First-principles data

We ran LDA on an SnS-type monolayer of SnSiSeTe (Si and Se above, Sn and Te below) (relaxed from a polar start) (remark: not checked against measurements; another form is lower than the polar one) and found that its VBM relative to the vacuum level above is -4.716 eV and its conduction band minimum relative to the top vacuum level is -4.204 eV.
We ran rev-vdW-DF2 on AbC/AbC-stacked HfSSe over HfS₂ (Se, Hf and S planes from the bottom up) (stacking sequence read from the bottom up, capital letters denote anions, lattice-matched by strain) (remark: not checked against measurements) and found that its VBM relative to the vacuum level above is -5.855 eV and its conduction band minimum relative to the top vacuum level is -5.330 eV.
We ran HSE06 on r2SCAN+rVV10 geometries on monolayer WSe₂ supported by a polar CuBiP₂Se₆ monolayer (2×2 WSe₂ on the Cu side of a 1×1 polar layer strained to match, P toward WSe₂) (remark: not checked against measurements) and found that its E_V − E_vac(top) at K in the supercell's folded Brillouin zone is -5.488 eV, its layer 1 character of the valence-band maximum (bottom layer = 1) is 0.00 %, its layer 2 character of the valence-band maximum (bottom layer = 1) is 100 %, its conduction band minimum at the supercell Γ point relative to the vacuum level above is -3.783 eV, its CBM weight on layer 1 from the bottom is 97 % and its CBM weight on layer 2 from the bottom is 3 %.
We ran rev-vdW-DF2 with spin-orbit coupling on 2L Ga₂Te₃ (α-In₂Se₃ type, fourfold sides inward, AcBbA BcCaB) (stacking listed bottom to top, anions in uppercase) (remark: not checked against measurements; rough, as the gap is nearly or fully closed; a layer's own planes slip at some shifts, so it may keep its form only by symmetry) and found that its E_VBM(Γ) − E_vac (top side) is -5.153 eV, its layer 1 character of the valence-band maximum (bottom layer = 1) is 25 %, its layer 2 character of the valence-band maximum (bottom layer = 1) is 75 %, its E_CBM at M w.r.t. the vacuum above the top surface is -5.124 eV, its CBM weight on layer 1 from the bottom is 75 % and its CBM weight on layer 2 from the bottom is 25 %.
We ran PBEsol on one monolayer of PbGeS₂ in the SnS structure type, oriented with Ge,S above and Pb,S below (energy-minimized from a polar starting model) (remark: not checked against measurements) and found that its VBM relative to the vacuum level above is -5.145 eV and its conduction band minimum relative to the top vacuum level is -3.900 eV.
When a SnSe₂-supported SnSSe layer (S-Sn-Se upward) in AbC AcB registry (stacking sequence read from the bottom up, capital letters denote anions, lattice-matched by strain) is calculated with LDA (remark: not checked against measurements), the VBM relative to the vacuum level above is -5.799 eV and the conduction band minimum relative to the top vacuum level is -5.380 eV.
When a bilayer of GaSe-type GaInS2 (S-Ga-In-S from the bottom) on SnS2 in AbC BaaB stacking (sites lettered from the bottom, anions in capitals, strained to a common lattice) is calculated with r2SCAN+rVV10 (remark: not checked against measurements), the E_VBM − E_vac (top-side vacuum, k at 0.28 of Γ→K) is -6.809 eV, the layer 1 character of the valence-band maximum (bottom layer = 1) is 8 %, the layer 2 character of the valence-band maximum (bottom layer = 1) is 92 %, the E_CBM at M w.r.t. the vacuum above the top surface is -5.673 eV, the CBM weight on layer 1 from the bottom is 99 % and the CBM weight on layer 2 from the bottom is 1 %.
When the MgBr₂ (top)/GaSe (bottom) bilayer with antiparallel alignment and AbbA CbA stacking (stacking sequence read from the bottom up, capital letters denote anions, lattice-matched by strain) is calculated with HSE06 on r2SCAN+rVV10 geometries (remark: not checked against measurements), the E_VBM − E_vac (top-side vacuum, k at 0.21 of Γ→K) is -6.160 eV, the layer 1 character of the valence-band maximum (bottom layer = 1) is 97 %, the layer 2 character of the valence-band maximum (bottom layer = 1) is 3 %, the conduction band edge at Γ with respect to the vacuum level above the slab is -3.377 eV, the CBM weight on layer 1 from the bottom is 98 % and the CBM weight on layer 2 from the bottom is 2 %.